Relaxed structures from a DFT study of these cases:
- an O vacancy with added 2 H near the interface of monoclinic HfO2(001) on amorphous SiO2
- an O vacancy near the interface of monoclinic HfO2(001) on amorphous SiO2

They can include metastable forms and reference structures, such as a clean host or a free molecule. Learned potentials proposed many of the starting structures, and made any amorphous part.

A periodic cell (H2Hf50O177Si39, charge -2), relaxed in r2SCAN:
268
Lattice="11.4649 0 0 0.1224 11.5557 0 0 0 26.6217" pbc="T T T"
O 10.494 1.837 0.11
O 0.531 4.083 0.058
O 2.867 8.639 0.091
O 7.932 8.834 0.117
O 3.446 11.319 0.072
O 1.144 6.733 0.184
O 6.165 4.165 0.298
O 2.766 2.297 0.501
O 9.648 5.302 0.531
O 0.577 9.319 0.505
O 7.443 0.253 0.623
Hf 5.665 11.406 0.724
O 5.434 7.019 0.772
Hf 3.524 6.782 0.99
Hf 9.989 9.021 0.995
Hf 0.776 2.237 1.239
Hf 7.764 4.492 1.254
Hf 9.114 0.787 1.416
Hf 4.742 3.196 1.401
Hf 0.132 5.589 1.6
Hf 2.407 10.104 1.551
O 3.62 4.888 1.741
Hf 6.819 7.976 1.695
O 1.194 0.322 1.764
O 8.319 2.689 1.804
O 5.869 9.726 1.891
O 10.63 7.358 1.998
O 5.481 1.443 2.356
O 10.13 10.689 2.391
O 7.751 6.164 2.465
O 0.919 3.776 2.551
O 3.298 8.368 2.56
O 10.818 1.747 2.747
O 8.615 8.668 2.727
O 3.878 10.979 2.744
O 6.302 4.015 2.822
O 1.713 6.283 2.78
O 3.558 2.857 3.234
O 10.341 5.125 3.238
O 1.249 9.745 3.25
O 8.146 0.563 3.284
O 5.893 7.583 3.503
Hf 0.22 0.011 3.669
Hf 7.156 2.303 3.712
Hf 2.627 4.622 3.708
Hf 9.497 6.982 3.74
Hf 4.841 9.359 3.759
Hf 3.981 1.053 4.045
Hf 1.78 7.942 4.136
Hf 8.672 10.302 4.118
Hf 10.873 3.359 4.184
Hf 6.33 5.69 4.2
O 1.946 0.79 4.4
O 8.869 3.043 4.503
O 4.331 5.386 4.463
O 6.659 10.034 4.452
O 11.236 7.563 4.553
O 5.875 1.325 5.028
O 10.555 10.57 5.033
O 1.338 3.639 5.108
O 8.237 5.937 5.118
O 3.652 8.258 5.15
O 11.168 1.48 5.344
O 4.371 10.737 5.32
O 6.619 3.782 5.387
O 2.063 6.09 5.383
O 8.966 8.403 5.38
O 3.611 2.032 5.918
O 1.361 9.004 5.87
O 8.284 11.311 5.921
O 10.52 4.38 5.966
O 5.962 6.587 6.05
Hf 1.605 1.736 6.311
Hf 6.277 10.958 6.313
Hf 8.495 4.067 6.372
Hf 3.922 6.343 6.388
Hf 10.867 8.62 6.367
Hf 9.905 0.424 6.726
Hf 5.337 2.747 6.746
Hf 0.81 5.063 6.817
Hf 7.686 7.365 6.843
Hf 3.103 9.654 6.764
O 2.145 11.455 7.037
O 8.998 2.252 7.138
O 4.389 4.519 7.13
O 6.714 9.145 7.103
O 11.333 6.843 7.214
O 10.866 10.29 7.623
O 6.237 1.043 7.655
O 1.684 3.329 7.727
O 4.021 7.944 7.726
O 8.597 5.647 7.77
O 4.755 10.561 7.881
O 0.11 1.281 7.967
O 7.035 3.624 7.992
O 2.476 5.907 8.009
O 9.377 8.185 8.038
O 1.88 9.272 8.411
O 8.82 0.085 8.519
O 4.318 2.435 8.582
O 11.194 4.686 8.629
O 6.667 7.027 8.667
Hf 7.927 1.891 8.928
Hf 1.093 11.091 8.887
Hf 3.348 4.22 8.992
Hf 5.569 8.823 8.986
Hf 10.28 6.513 9.084
Hf 4.729 0.572 9.297
Hf 0.201 2.868 9.404
Hf 7.131 5.223 9.45
Hf 9.345 9.83 9.373
Hf 2.612 7.65 9.469
O 2.725 0.212 9.692
O 5.13 4.883 9.824
O 7.405 9.482 9.761
O 9.674 2.404 9.892
O 0.534 7.12 9.908
O 6.626 0.881 10.243
O 11.256 10.119 10.194
O 2.075 3.114 10.33
O 9.036 5.352 10.391
O 7.373 3.306 10.541
O 4.653 7.586 10.484
O 5.264 10.346 10.472
O 0.506 0.979 10.59
O 2.853 5.569 10.628
O 9.673 7.899 10.754
O 2.051 8.798 11.143
O 8.988 10.93 11.145
O 4.332 1.481 11.154
O 11.291 3.851 11.266
O 6.802 6.056 11.519
Hf 2.369 1.159 11.596
Hf 9.237 3.629 11.581
Hf 4.757 5.893 11.626
Hf 3.87 9.37 11.638
Hf 7.044 10.432 11.633
Hf 0.117 8.19 11.707
Hf 6.167 2.161 11.832
Hf 10.776 11.482 11.833
Hf 1.596 4.563 12.035
H 2.804 10.917 12
O 5.078 3.896 12.407
Hf 8.424 7.029 12.38
O 7.524 8.743 12.455
O 1.475 6.81 12.561
O 11.03 9.792 12.724
O 7.274 0.608 12.847
O 2.619 2.891 12.844
O 9.736 1.558 12.869
O 4.018 7.693 12.946
O 5.287 10.598 12.944
O 7.71 3.007 13.03
O 0.859 0.538 13.122
O 9.377 4.914 13.107
O 10.508 7.043 13.193
O 3.325 5.362 13.262
Si 4.09 3.183 13.515
Si 2.754 6.861 13.55
H 3.296 0.467 13.613
Si 8.302 1.616 13.633
O 5.02 1.805 13.626
O 0.503 4.734 13.676
Si 10.62 5.552 13.94
Si 4.694 0.041 14.169
O 1.672 9.729 14.253
O 8.092 6.895 14.38
Si 0.95 11.207 14.467
O 3.927 3.629 15.027
O 2.321 7.309 15.055
O 10.898 10.998 15.067
O 5.924 0.294 15.281
O 8.171 1.554 15.253
O 4.072 10.585 15.293
Si 1.584 8.679 15.506
O 8.929 9.146 15.534
O 10.428 5.377 15.553
O 1.682 0.295 15.705
Si 8.223 7.676 15.755
O 11.467 8.521 15.801
Si 10.374 9.726 15.943
Si 6.791 1.315 16.128
O 6.019 2.732 16.424
O 6.761 7.836 16.413
Si 2.954 10.889 16.379
Si 4.609 3.527 16.464
O 2.279 9.442 16.77
O 4.79 5.068 16.905
O 9.044 6.937 16.982
Si 10.251 5.873 17.069
O 3.501 2.793 17.382
O 10.319 10.221 17.472
O 7.132 0.705 17.602
O 0.141 6.59 17.602
O 3.376 0.125 17.682
O 4.544 7.648 17.652
Si 6.045 8.277 17.767
O 6.222 9.864 17.88
Si 4.174 6.099 17.979
O 2.592 5.934 18.141
O 9.993 4.705 18.218
Si 3.055 1.578 18.325
O 1.477 1.661 18.657
Si 6.993 11.052 18.653
Si 1.188 6.352 18.795
Si 10.058 10.533 19.016
O 6.629 7.671 19.177
O 8.451 10.637 19.269
O 10.708 0.34 19.411
O 4.899 5.684 19.364
O 3.956 1.728 19.652
Si 10.683 4.366 19.674
O 0.628 5.164 19.74
O 1.347 7.691 19.667
Si 0.355 1.439 19.802
O 10.986 2.809 19.94
O 10.73 9.354 19.918
O 5.969 11.404 19.861
Si 6.119 6.442 20.089
O 7.359 5.449 20.333
O 1.799 10.121 20.439
Si 0.716 8.906 20.495
Si 4.807 0.794 20.649
O 9.773 4.832 20.935
O 1.151 0.996 21.17
O 5.793 1.738 21.5
O 5.498 6.856 21.541
O 3.785 11.55 21.52
Si 8.308 5.004 21.563
Si 2.179 11.242 21.561
O 5.207 4.219 22.002
O 0.54 8.483 22.054
O 7.727 3.584 22.152
Si 6.218 3.008 22.377
Si 5.032 5.72 22.601
O 8.283 6.18 22.703
O 1.706 10.619 23.005
O 3.538 5.859 23.13
Si 0.738 9.344 23.409
O 6.045 2.471 23.901
O 6 5.819 23.893
O 10.765 9.826 23.941
Si 7.389 6.603 24.014
O 10.105 0.707 24.335
O 7.102 8.166 24.266
O 11.231 2.982 24.422
O 1.701 4.676 24.359
O 8.266 10.405 24.499
O 3.521 1.438 24.584
Si 3.206 5.184 24.581
O 1.332 8.419 24.59
O 10.704 5.499 24.757
Si 9.792 10.767 24.809
Si 4.797 2.433 24.912
O 4.137 3.897 24.925
Si 0.326 4.357 25.075
Si 11.085 1.606 25.213
O 8.147 6.024 25.324
Si 7.259 9.415 25.315
O 1.118 1.044 25.642
O 3.432 6.223 25.734
O 5.929 10.202 25.729
Si 9.691 6.222 25.788
Si 2.747 1.089 25.974
O 10.133 7.737 25.992
Si 1.367 8.22 26.194
O 5.211 1.836 26.375
O 9.965 10.764 26.42

A periodic cell (H2Hf50O177Si39, charge +1, net moment 1 μB), relaxed in r2SCAN:
268
Lattice="11.4649 0 0 0.1224 11.5557 0 0 0 26.6217" pbc="T T T"
O 10.514 1.853 0.108
O 0.532 4.096 0.063
O 2.929 8.648 0.115
O 7.971 8.833 0.083
O 3.478 11.344 0.073
O 1.202 6.749 0.23
O 6.228 4.163 0.281
O 2.832 2.324 0.494
O 9.67 5.352 0.49
O 0.637 9.341 0.526
O 7.501 0.283 0.604
Hf 5.733 11.426 0.634
O 5.494 7.023 0.789
Hf 3.581 6.796 1.005
Hf 10.039 9.044 0.968
Hf 0.82 2.267 1.209
Hf 7.819 4.526 1.236
Hf 4.784 3.205 1.334
Hf 9.168 0.814 1.397
Hf 2.466 10.134 1.548
Hf 0.17 5.609 1.578
Hf 6.871 8.023 1.665
O 1.244 0.349 1.766
O 8.374 2.728 1.818
O 3.684 4.903 1.762
O 5.907 9.768 1.875
O 10.684 7.389 2.004
O 5.535 1.491 2.331
O 10.188 10.731 2.404
O 0.974 3.812 2.539
O 7.81 6.209 2.458
O 3.356 8.405 2.588
O 10.87 1.793 2.729
O 8.668 8.717 2.718
O 6.36 4.069 2.811
O 1.76 6.315 2.799
O 3.915 11.014 2.773
O 3.612 2.886 3.219
O 10.37 5.153 3.224
O 8.194 0.603 3.28
O 1.306 9.781 3.273
O 5.966 7.639 3.506
Hf 0.277 0.05 3.638
Hf 7.216 2.352 3.672
Hf 2.704 4.654 3.675
Hf 9.561 7.022 3.705
Hf 4.915 9.408 3.739
Hf 4.048 1.101 4.011
Hf 10.93 3.397 4.141
Hf 1.847 7.98 4.12
Hf 8.738 10.353 4.088
Hf 6.396 5.737 4.153
O 2.008 0.844 4.392
O 8.928 3.068 4.53
O 4.394 5.462 4.457
O 6.729 10.096 4.457
O 11.301 7.601 4.569
O 5.942 1.371 5.033
O 10.621 10.6 5.046
O 1.381 3.693 5.089
O 8.295 5.984 5.11
O 3.729 8.307 5.162
O 11.218 1.52 5.307
O 4.449 10.784 5.345
O 6.677 3.84 5.369
O 2.14 6.146 5.4
O 9.029 8.451 5.375
O 3.675 2.103 5.903
O 10.578 4.465 5.947
O 1.452 9.042 5.917
O 8.36 11.378 5.929
O 6.04 6.654 6.048
Hf 1.672 1.806 6.24
Hf 8.563 4.117 6.344
Hf 4.013 6.44 6.345
Hf 10.936 8.712 6.325
Hf 6.364 11.049 6.284
Hf 9.984 0.484 6.701
Hf 5.416 2.808 6.703
Hf 0.843 5.161 6.748
Hf 3.198 9.722 6.73
Hf 7.779 7.419 6.767
O 2.224 11.515 7.022
O 4.42 4.593 7.095
O 6.817 9.209 7.094
O 9.114 2.325 7.186
O 11.436 6.972 7.255
O 10.989 10.357 7.638
O 6.332 1.133 7.678
O 1.714 3.448 7.696
O 8.687 5.749 7.744
O 4.1 8.032 7.765
O 0.171 1.39 7.878
O 7.062 3.705 7.942
O 4.888 10.606 7.925
O 2.528 6.023 8.023
O 9.447 8.284 8.067
O 2.102 9.366 8.527
O 8.967 0.181 8.561
O 4.377 2.515 8.56
O 11.248 4.842 8.6
O 6.759 7.126 8.659
Hf 1.182 11.193 8.834
Hf 3.438 4.311 8.917
Hf 5.782 8.898 8.911
Hf 8.083 2.009 8.967
Hf 10.35 6.645 9.065
Hf 4.866 0.68 9.272
Hf 0.248 2.985 9.263
Hf 7.249 5.269 9.334
Hf 2.59 7.623 9.426
Hf 9.48 9.925 9.392
O 2.862 0.288 9.648
O 5.208 5.046 9.771
O 7.483 9.608 9.755
O 0.619 7.224 10.019
O 2.096 3.25 10.231
O 11.344 10.296 10.225
O 6.729 0.95 10.291
O 0.635 1.123 10.32
O 9.047 5.627 10.391
O 4.489 7.882 10.393
O 9.655 2.015 10.496
O 7.374 3.488 10.55
O 5.232 10.323 10.52
O 2.935 5.669 10.585
O 9.829 8.101 10.864
O 4.458 1.647 11.099
O 11.305 3.987 11.122
O 2.183 8.955 11.161
O 9.044 10.954 11.202
Hf 2.445 1.411 11.354
Hf 9.275 3.862 11.461
Hf 4.883 6.008 11.535
O 6.837 6.295 11.525
Hf 10.598 0.44 11.615
Hf 7.128 10.55 11.62
Hf 6.289 2.281 11.839
Hf 0.263 8.352 11.78
Hf 1.603 4.673 11.933
Hf 3.949 9.515 11.858
H 2.904 11.151 12.131
O 5.274 4.053 12.431
Hf 8.482 7.183 12.441
O 1.614 6.834 12.535
O 7.494 8.877 12.488
O 0.841 1.265 12.687
O 2.735 3.078 12.696
O 11.247 10.28 12.684
O 8.032 2.909 12.945
O 7.175 0.641 12.97
O 9.419 5.11 13.044
O 4.087 7.767 12.975
O 5.195 10.724 13.089
O 3.485 5.362 13.216
O 10.623 7.212 13.268
O 9.795 1.043 13.424
Si 4.108 3.5 13.481
H 0.848 1.422 13.637
O 4.98 1.948 13.565
O 0.521 4.801 13.574
Si 2.873 6.836 13.56
Si 8.324 1.529 13.787
Si 10.679 5.66 13.937
Si 4.843 0.387 14.15
O 1.239 9.054 14.078
Si 0.156 10.313 14.238
O 8.101 6.981 14.412
O 3.284 0.319 14.575
O 3.877 3.659 15.043
O 2.538 7.129 15.119
O 10.321 9.934 15.082
O 0.972 11.43 15.094
O 7.916 1.673 15.354
O 5.716 0.315 15.497
O 10.556 5.434 15.54
Si 1.794 8.503 15.535
Si 2.477 11.269 15.735
Si 8.073 7.143 16.003
O 2.781 9.689 16.01
Si 6.618 1.398 16.316
O 6.618 7.621 16.485
O 0.48 8.417 16.451
Si 10.458 9.137 16.491
O 5.781 2.766 16.605
Si 4.402 3.63 16.56
O 9.175 8.213 16.554
O 4.56 5.183 16.948
O 8.473 5.827 16.901
O 2.57 0.475 17.102
Si 10.032 5.426 17.089
O 3.224 2.995 17.462
O 4.314 7.767 17.582
O 7.01 0.734 17.729
Si 5.863 8.28 17.741
O 6.188 9.858 17.742
O 10.485 10.189 17.688
O 2.243 6.123 17.942
O 11.01 6.487 17.853
Si 3.855 6.241 17.955
O 10.124 4.132 18.097
Si 2.719 1.652 18.194
Si 6.921 10.974 18.671
O 1.263 1.822 18.839
Si 0.868 6.328 18.787
O 6.355 7.745 19.196
Si 10.002 10.523 19.192
O 8.385 10.559 19.236
O 3.841 1.26 19.261
O 4.49 5.883 19.4
O 10.575 0.362 19.581
Si 10.619 4.202 19.68
O 0.553 5.037 19.712
O 1.069 7.66 19.651
O 5.928 11.217 19.922
Si 0.23 1.431 20.028
Si 5.827 6.502 20.08
O 7.043 5.456 20.203
O 10.584 9.379 20.179
O 10.871 2.768 20.35
Si 4.692 0.678 20.5
O 1.713 10.045 20.48
O 9.532 4.921 20.634
Si 0.598 8.856 20.598
O 5.544 1.861 21.182
O 1.099 0.909 21.299
Si 8.102 5.017 21.352
O 3.729 11.517 21.489
O 5.354 6.915 21.575
Si 2.147 11.155 21.601
O 7.578 3.568 21.924
O 5.077 4.274 21.988
O 0.548 8.375 22.14
Si 6.067 3.006 22.181
O 8.166 6.162 22.526
Si 4.964 5.759 22.636
O 1.756 10.523 23.056
O 3.492 5.902 23.216
Si 0.773 9.27 23.464
O 5.959 2.357 23.676
O 5.989 5.842 23.886
Si 7.4 6.601 23.906
O 10.816 9.788 24
O 7.149 8.169 24.2
O 10.162 0.692 24.321
O 11.181 3.012 24.426
O 1.771 4.538 24.408
O 8.316 10.412 24.488
O 3.509 1.432 24.555
Si 3.24 5.135 24.625
O 1.385 8.355 24.634
O 10.82 5.568 24.744
Si 4.824 2.391 24.811
Si 9.839 10.764 24.809
O 4.235 3.881 24.916
Si 0.351 4.354 25.068
Si 11.095 1.627 25.203
O 8.239 6.036 25.174
Si 7.307 9.398 25.26
O 1.141 1.114 25.676
Si 9.742 6.257 25.729
O 5.98 10.192 25.695
O 3.454 6.146 25.807
Si 2.778 1.113 25.964
O 10.185 7.764 25.998
Si 1.425 8.226 26.229
O 5.278 1.82 26.284
O 10.002 10.786 26.43

A periodic cell (H2Hf50O177Si39, charge +4), relaxed in r2SCAN:
268
Lattice="11.4649 0 0 0.1224 11.5557 0 0 0 26.6217" pbc="T T T"
O 0.546 4.049 0.021
O 10.497 1.81 0.076
O 2.907 8.612 0.072
O 7.959 8.83 0.095
O 3.45 11.287 0.08
O 1.209 6.7 0.204
O 6.13 4.122 0.274
O 2.793 2.26 0.499
O 9.669 5.263 0.535
O 0.613 9.279 0.492
O 7.462 0.236 0.604
Hf 5.693 11.371 0.612
O 5.507 6.966 0.727
Hf 3.591 6.749 0.873
Hf 10.017 8.99 0.935
Hf 0.792 2.21 1.174
Hf 7.753 4.477 1.179
Hf 4.711 3.158 1.338
Hf 9.14 0.761 1.356
Hf 0.147 5.554 1.537
Hf 2.416 10.07 1.512
Hf 6.848 7.982 1.633
O 3.605 4.88 1.737
O 1.2 0.287 1.775
O 8.31 2.675 1.791
O 5.851 9.707 1.869
O 10.661 7.337 2.004
O 5.482 1.44 2.366
O 7.77 6.146 2.437
O 10.148 10.675 2.404
O 0.923 3.751 2.517
O 3.298 8.331 2.556
O 10.829 1.729 2.731
O 8.631 8.654 2.71
O 6.309 4.018 2.793
O 1.66 6.252 2.831
O 3.851 10.946 2.78
O 3.531 2.82 3.216
O 10.34 5.089 3.228
O 8.148 0.534 3.262
O 1.249 9.706 3.267
O 5.906 7.562 3.473
Hf 7.151 2.269 3.614
Hf 2.628 4.597 3.638
Hf 0.349 11.527 3.615
Hf 9.518 6.942 3.661
Hf 4.845 9.323 3.697
Hf 3.984 1.032 3.986
Hf 10.872 3.328 4.103
Hf 6.344 5.673 4.101
Hf 1.781 7.909 4.082
Hf 8.694 10.288 4.053
O 1.949 0.746 4.434
O 4.338 5.377 4.447
O 6.675 10.014 4.445
O 8.867 2.998 4.511
O 11.24 7.53 4.585
O 5.874 1.286 5.032
O 1.31 3.602 5.089
O 8.228 5.9 5.099
O 3.653 8.216 5.147
O 10.566 10.514 5.069
O 4.377 10.684 5.346
O 11.159 1.444 5.358
O 6.601 3.755 5.36
O 2.07 6.046 5.4
O 8.956 8.367 5.369
O 3.609 2.026 5.909
O 10.504 4.386 5.947
O 1.386 8.96 5.946
O 8.303 11.314 5.914
O 5.978 6.587 6.026
Hf 1.612 1.713 6.248
Hf 6.306 10.96 6.226
Hf 8.493 4.041 6.279
Hf 3.962 6.349 6.275
Hf 10.869 8.616 6.299
Hf 9.924 0.396 6.688
Hf 5.346 2.718 6.654
Hf 0.772 5.046 6.709
Hf 7.716 7.334 6.723
Hf 3.127 9.64 6.707
O 4.383 4.509 7.112
O 6.74 9.126 7.103
O 2.158 11.424 7.112
O 9.043 2.251 7.183
O 11.354 6.859 7.268
O 6.24 1.043 7.664
O 1.644 3.365 7.704
O 4.023 7.938 7.75
O 10.913 10.26 7.699
O 8.593 5.669 7.753
O 4.797 10.52 7.919
O 0.119 1.26 8.007
O 7.033 3.62 7.96
O 2.465 5.913 7.987
O 9.355 8.194 8.036
O 8.823 0.062 8.517
O 4.282 2.393 8.557
O 11.149 4.712 8.64
O 2.05 9.264 8.607
O 6.649 7.034 8.673
Hf 7.921 1.865 8.863
Hf 3.364 4.184 8.864
Hf 5.699 8.813 8.87
Hf 1.101 11.052 8.885
Hf 10.24 6.532 9.022
Hf 4.76 0.557 9.237
Hf 0.096 2.888 9.308
Hf 7.119 5.2 9.339
Hf 2.523 7.434 9.306
Hf 9.383 9.817 9.324
O 7.404 9.534 9.748
O 2.738 0.185 9.765
O 5.105 4.914 9.814
O 9.637 2.35 9.976
O 0.572 7.192 9.967
O 2.034 3.095 10.246
O 6.584 0.851 10.264
O 8.961 5.376 10.345
O 11.235 10.112 10.31
O 4.302 7.78 10.422
O 7.321 3.329 10.51
O 5.141 10.21 10.492
O 0.462 0.993 10.629
O 2.821 5.541 10.565
O 9.701 7.921 10.762
O 4.333 1.544 11.107
O 8.928 11.033 11.101
Hf 2.363 1.458 11.292
O 11.278 3.832 11.263
Hf 9.198 3.731 11.537
O 6.711 6.181 11.524
O 2.059 9.335 11.505
Hf 4.742 5.861 11.59
Hf 7.009 10.503 11.568
Hf 0.141 8.273 11.69
Hf 10.502 0.081 11.766
Hf 6.165 2.227 11.796
Hf 3.929 9.293 11.867
Hf 1.528 4.661 12
O 5.017 3.905 12.446
O 1.567 6.929 12.45
Hf 8.374 7.094 12.397
O 7.472 8.855 12.442
O 2.526 2.924 12.812
O 10.76 9.884 12.798
O 7.172 0.656 12.893
O 9.706 1.495 13.01
O 7.725 3.036 12.995
O 9.398 5.061 13.009
O 4.086 7.64 13.015
O 5.105 10.685 12.999
O 10.552 7.198 13.224
O 3.268 5.349 13.258
O 0.789 0.686 13.379
H 0.587 1.603 13.641
O 4.841 1.758 13.58
Si 3.975 3.236 13.554
O 0.5 4.906 13.628
Si 2.741 6.862 13.582
H 10.21 9.685 13.571
Si 8.236 1.656 13.706
Si 10.59 5.675 13.953
Si 4.919 0.214 14.232
O 8.078 6.91 14.343
O 1.542 9.867 14.3
Si 0.766 11.239 14.744
O 2.284 7.424 15.018
O 3.641 11.52 14.953
O 3.776 3.529 15.079
O 10.692 10.981 15.136
O 8.089 1.639 15.303
O 6.021 0.189 15.386
O 10.377 5.364 15.515
O 9.117 8.983 15.474
Si 1.717 8.831 15.595
Si 8.248 7.612 15.784
O 1.339 0.322 16.041
O 0.223 8.791 16.189
Si 10.349 9.732 16.18
Si 6.775 1.339 16.276
O 5.881 2.692 16.399
O 6.803 7.904 16.387
Si 2.936 11.23 16.39
Si 4.529 3.597 16.517
O 2.747 9.618 16.568
O 4.758 5.171 16.743
O 9.03 6.842 16.989
Si 10.263 5.797 17.092
O 0.183 6.512 17.5
O 3.517 0.397 17.611
O 3.462 3.022 17.565
O 4.617 7.705 17.642
O 10.025 10.292 17.608
O 7.119 0.761 17.725
Si 6.125 8.302 17.799
Si 4.227 6.154 17.938
O 6.356 9.885 17.891
O 2.643 6.037 18.112
O 10.03 4.647 18.228
Si 3.089 1.741 18.47
O 1.515 1.641 18.746
Si 1.208 6.379 18.752
Si 6.974 11.081 18.787
O 5.024 5.63 19.234
O 6.718 7.644 19.162
Si 9.981 10.61 19.2
O 10.719 0.382 19.453
O 1.272 7.769 19.549
O 8.395 10.767 19.511
Si 10.74 4.378 19.711
O 0.677 5.192 19.703
O 3.989 1.807 19.779
Si 0.376 1.453 19.899
O 5.825 11.352 19.87
O 11.045 2.836 20.005
O 10.691 9.398 19.994
Si 6.196 6.389 20.052
O 7.43 5.409 20.328
Si 0.7 8.922 20.505
O 1.782 10.141 20.466
Si 4.793 0.792 20.751
O 9.842 4.875 20.956
O 1.141 0.994 21.265
O 5.509 6.787 21.473
O 3.638 0.01 21.6
O 5.885 1.65 21.556
Si 8.367 4.976 21.576
Si 2.164 11.23 21.626
O 5.279 4.151 21.964
O 0.566 8.428 22.043
O 7.807 3.542 22.152
Si 6.302 2.963 22.379
Si 5.062 5.653 22.541
O 8.312 6.131 22.735
O 3.557 5.763 23.053
O 1.693 10.573 23.052
Si 0.747 9.274 23.407
O 6.097 2.468 23.921
O 5.99 5.784 23.866
Si 7.387 6.542 24.012
O 10.773 9.728 23.975
O 10.154 0.647 24.299
O 1.702 4.673 24.33
O 7.133 8.113 24.259
O 11.247 2.946 24.381
Si 3.223 5.132 24.51
O 8.283 10.39 24.486
O 3.551 1.381 24.564
O 1.352 8.335 24.579
O 10.692 5.457 24.741
Si 9.816 10.724 24.782
Si 4.819 2.397 24.876
O 4.118 3.84 24.936
Si 0.332 4.324 25.024
Si 11.1 1.576 25.169
Si 7.287 9.374 25.262
O 8.12 5.973 25.364
O 1.134 1.049 25.673
O 3.476 6.19 25.658
O 5.947 10.15 25.694
Si 9.682 6.166 25.77
Si 2.772 1.057 25.947
O 10.148 7.673 26.014
Si 1.405 8.178 26.17
O 5.217 1.783 26.357
O 9.98 10.744 26.415
